| Formula | Symmetry | System | Theory | Remark | Result |
|---|---|---|---|---|---|
| SiC adsorbed on Si-terminated tetragonal MoSi2(112) | - | - | RPBE//rev-vdW-DF2 | the same calculation in rev-vdW-DF2 missed its lab check; the surface itself rearranges | energy of formation from CH4(g), SiH4(g) and H2(g) 1.89 eV |
| rhenium germanide (ReGe2) | C2/m, #12 | r2SCAN structure, axes b < c < a | r2SCAN + spin-orbit coupling | - | average Fermi velocity 2.43 ×10⁵ m/s |